Calculated properties

We ran r2SCAN meta-GGA on the ordered Hf$_{0.5}$Zr$_{0.5}$N(11-20) surface in No. 187 (4.8 Å film) and found that its density of states within about 0.2 eV of the Fermi level is 0.634 states/eV per atom. When the Hf$_4$CN$_2$(100) surface in No. 139 (4.5 Å film) is calculated with r2SCAN meta-GGA, the density of states within about 0.2 eV of the Fermi level is 0.332 states/eV per atom. When a (100) film of platinum digermanide (about 12 Å thick, with Pb for the outermost Ge) is calculated with r2SCAN meta-GGA, the density of states within about 0.2 eV of the Fermi level is 0.507 states/eV per atom. We ran DFT (PBEsol) on the GeSi$_4$C(11-20) surface in No. 156 (7.2 Å film) and found that its density of states within about 0.2 eV of the Fermi level is 0.240 states/eV per atom.